Task: estimate the HSE12s result for a (101)-oriented RhLaAsF surface (space group No. 129) (d_slab = 3.6 Å).
Answer: theoretical electronic band gap 0.32 eV

Q: What does HSE give for a (10-10)-oriented Cu2CaGe surface (space group No. 194) (d_slab = 7.1 Å)?
A: The theoretical electronic band gap is 0.00 eV.

Task: estimate the DFT-LDA result for a (10-10)-oriented film of Cu2Ti (~7 Å thick, outermost Cu replaced by Ir).
Answer: theoretical electronic band gap 0.00 eV

Task: estimate the B3LYP result for Cu3CaSiGe3O12 (space group No. 148).
Answer: theoretical electronic band gap 4.02 eV

Task: estimate the r²SCAN result for PtTaSi (space group No. 216).
Answer: theoretical electronic band gap 0.00 eV

Q: What does TASK give for TlAlMo2O8 (space group P-3m1)?
A: The theoretical electronic band gap is 4.78 eV.

Task: estimate the HSE result for a (001)-oriented Ag2Pt surface (space group No. 10) (d_slab = 12.3 Å).
Answer: theoretical electronic band gap 0.00 eV

Q: What does HSE12s give for the (010) surface of Zr2Ru3PdSi3 (space group Amm2) (21.7 Å film)?
A: The theoretical electronic band gap is 0.00 eV.

Q: What does DD-RSH-CAM give for AlMg2NaSe4 (space group No. 121)?
A: The theoretical electronic band gap is 4.16 eV.

Q: What does HSE give for a (100)-oriented TiNaK2OF5 surface (space group No. 107) (d_slab = 5.9 Å)?
A: The theoretical electronic band gap is 6.44 eV.

Task: estimate the DFT-LDA result for Cu2HfS3 (space group C2/m).
Answer: theoretical electronic band gap 0.61 eV

Task: estimate the HISS result for a (11-20)-oriented film of BiSnNi (slab thickness of about 8 Å, indexed in the ordered cell, Sn atoms nearest the surface replaced with In).
Answer: theoretical electronic band gap 0.00 eV